Compound; Symmetry; System; Theory; Remark; Static dielectric constant; observed
ordered KLiSe₀.₅Te₀.₅; P4mm; +2.4% axial strain in the [110] direction; DFT-LDA; -; 8.6; -
TiSrSi₂O₇; Cmcm; +0.75% axial strain in the [001] direction; DFT (PBEsol); -; 10.9; -
Mg₃BeSeTeS₂; Cm; +0.8% axial strain in the [010] direction; DFT (PBEsol); -; 7.8; -
BeLi₂SiTe₄; I4̄; at a pressure of 2 GPa; DFT (PBEsol); -; 8.9; -
KRb₅SOTe; P4mm; -; r2SCAN meta-GGA; doubtful; 9.9; -
PbTiO3; P21/m; -3% biaxial strain in the (100) plane; DFT (PBEsol); -; 23.2; unstrained PbTiO3 (P4mm): static permittivity 190 (ceramic, bulk)
LiTaN2; I-42d; -; DFT (PBEsol); -; 11.2; -
CdBeSe2; Cm; -; DFT (PBEsol); -; 10.0; -
LaGa6AlN8; P-42m; -; DFT (PBEsol); -; 13.0; -
La3LuO6; P3m1; +1.2% uniaxial strain along [0001]; DFT (PBEsol); -; 25.0; -
Cd₃ZnMg₂Se₂Te₄; C2; -; r2SCAN meta-GGA; -; 9.3; -
Na₈SF₆; R3̄; -; DFT (PBEsol); -; 6.1; -
ordered Ba₀.₅Ca₀.₅Se; P6₃/mmc; at the lattice parameters of BaCaS₂; N12; -; 10.9; -
Sc₃YO₈; Cm; -0.8% equibiaxial strain in (010); r2SCAN meta-GGA; -; 12.6; -
HfCs₂F₆; P3̄m1; -; DFT (PBEsol); -; 8.7; -
Mg₅SrSb₄; P3̄m1; -; DFT (PBEsol); doubtful; 21.8; -
AlGa₄In₂P₇; Imm2; +2% axial strain in the [100] direction; DFT (PBEsol); doubtful; 13.0; -
ZnSrC₂O₆; R3̄; +1.5% equibiaxial strain in (101̄0); DFT (PBEsol); -; 11.9; -
CsO; Cmce; +2.25% [010] uniaxial strain, lateral dimensions fixed; r2SCAN meta-GGA; -; 9.0; -
alpha-B; -; +2.4% biaxial (0001) strain at constant perpendicular cell length; DFT (PBEsol); -; 9.6; unstrained B (phase not stated): static permittivity 12 (at radio frequencies, approximate)
Cd4As3P5; P2; -; DFT (PBEsol); doubtful; 17.3; -
ordered ZnS₀.₂₅Se₀.₇₅; Cm; -0.5% equibiaxial strain in (001); r2SCAN meta-GGA; -; 9.2; -
ordered Ca₀.₂₅Sr₀.₇₅S; P4/mmm; -1.5% equibiaxial strain in (100); r²SCAN+D3(BJ)-ATM; -; 10.7; -
YRb₂SbTe₄; P2/m; at the lattice parameters of K₂YSbTe₄; DFT (PBEsol); -; 20.7; -